DFT results

We ran transition-state theory on RPBE//r2SCAN+rVV10 on the etch step (*Si)2(*SiH)Si(OH) + HCl(g) → (*Si)(*SiH)SiCl(OH) + *SiH (HCl breaking the Si-Si back bond) on Si(100)-(2×1) bearing one H and one OH per dimer, with the OH groups lined up along one side of the row (1.18 nm² cell) (remark: r2SCAN+rVV10 missed its lab check on barriers; a lower path may exist) and found that its log10 of the gas-surface reaction rate per open site in s⁻¹ at 1 Torr and 25 °C, gas phase as the initial state is -35.8, its log10 of the gas-surface reaction rate per open site in s⁻¹ at 1 Torr and 250 °C, gas phase as the initial state is -19.2 and its log10 of the gas-surface reaction rate per open site in s⁻¹ at 1 Torr and 600 °C, gas phase as the initial state is -10.2.